We ran HSE06, as a correction to r2SCAN+rVV10 on the CaPbI₄(100) surface in #12 and found that its ionization potential from the HSE06 hybrid functional is 6.49 eV and its hybrid-functional (HSE06) electron affinity at the most stable facet is 3.17 eV.